| compound | space group | method | volume [Å^3/atom] |
|---|---|---|---|
| GaBiS<sub>2</sub> | P2/c, no. 13 | DFT (PBEsol) | 22.2 |
| Bi2S2Se | C2/m | r²SCAN+D3(BJ) | 27.1 |